First-principles data

With r2SCAN, we obtain for rhombohedral Ti₁₄Zr₂ScAuCd₁₄O₄₈ in R3 an E_f of -2.59 eV/atom.
With r²SCAN+D4, we obtain for the (001) surface of Nb4Te3Br5 in P1 a surface energy of 0.11 J/m2.
Calculations on tetragonal Th₃K₂As₃S₂ in I4/mmm (face: (0 0 1)) with r²SCAN+rVV10 yield an A({001})/A_total from the Wulff construction of 58 %.
With HSE06, we obtain for orthorhombic Ga₂In₄O₉ in Cmcm an atomic volume of 12.1 Å³/atom.